Calculated properties

* K2SrI4 (C2/m): DFT-PBEsol volume 45 Å³/atom
* BaFeRuO6 (P312): DFT-r2SCAN volume 14 Å³/atom
* SrCaRu2Si2 (P4mm): PET-OMAD-S (machine-learned potential) highest zone-centre vibration of the computed cell 384.3 cm⁻¹
* Sc2Pd2CuAu (Amm2): HSE12s volume 17 Å³/atom
* CaIrGa3 (I4mm): DFT-PBEsol volume 19 Å³/atom
* Ba2TcH7 (Cm), applied [001]–[010] shear of +4.5%: DFT-r2SCAN (remark: doubtful: the cell may not be fully relaxed) lowest optical phonon at the zone centre (negative if imaginary) 48.08 cm⁻¹
* AlZn3 (R-3m), +3% biaxial strain in the (0001) plane: r2SCAN-L (remark: doubtful: the k-mesh, or the interpolation on it, may be too coarse) energy relative to the unstrained cell 4.672 meV/atom, mean in-plane stress, positive in tension 0.299 GPa
* In6P3AsSb2 (P3m1), -1% uniaxial strain along [1-100]: PET-OMat-S (machine-learned potential) volume 30 Å³/atom
* HfV2Al4 (I4/mmm): DFT-r2SCAN density 5.926 g/cm³, mean distance to the nearest neighbour 2.595 Å, lattice constant a 6.538 Å, lattice constant c 5.091 Å, mean distance from the Al site to its 9 nearest neighbours 2.683 Å
* Ti2PdNiZn2In2 (P-4m2), at the lattice parameters of Zr2PdNiZn2In2: DFT-HSE06 (remark: without LO-TO splitting) top optical phonon 218 cm-1
* Hf4Ru (I4/m): DFT-HSE06 volume 20 Å³/atom
* BaSrLaHfO6 (Cm): DFT-HSE06 energy of formation -2.9 eV/atom
* SrNi2Al (R-3m): HSE12 calculated band gap 0.0 eV
* LiCaBN2 (I-4m2): DFT-HSE06 volume 16 Å³/atom
* YSc2In2N5 (R-3m), -1.5% biaxial strain in the (0001) plane: DFT-PBEsol volume 12 Å³/atom
* lutetium scandate (P21/m): AM05 hole mass (harmonic mean over directions) 1.030 m_e